First-principles data

| Crystal | Symmetry | experiment | Method | Result |
|---|---|---|---|---|
| Fe3Al (triiron aluminide) | No. 139 | Fe3Al (Fm-3m): saturation moment per atom = 1.3 μB | r²SCAN | magnetization M 1.85 μB per atom |
| C12H9Cl5FeN3P3 | P21/m | - | r2SCAN+rVV10 | C–H nearest-neighbor distance 1.08 Å; NN C–C separation 1.22 Å; P–N nearest-neighbor distance 1.58 Å; P–Cl nearest-neighbor distance 2.00 Å; Fe–C nearest-neighbor distance 2.01 Å |